Formula, Case, Functional, Remark, ⟨τph-def⁻¹⟩ at 2 THz [ns⁻¹], ⟨τph-def⁻¹⟩ at 3 THz [ns⁻¹], ⟨τph-def⁻¹⟩ at 4 THz [ns⁻¹], ⟨τph-def⁻¹⟩ at 6 THz [ns⁻¹], ⟨τph-def⁻¹⟩ at 8 THz [ns⁻¹], ⟨τph-def⁻¹⟩ at 12 THz [ns⁻¹]
3C-SiC, "substitutional iodine on the carbon site (I_C), charge +3, defect conc. 1E20 cm-3, w/o free-carrier scattering", PBEsol (partly with r2SCAN force constants) + T-matrix and Boltzmann transport, "the same calculation in r2SCAN missed its lab check on dopants that give free carriers; the defect's scattering is probably a little low; from a small supercell, whose images affect the defect strongly", 2.6, 58, 590, 71, 140, 150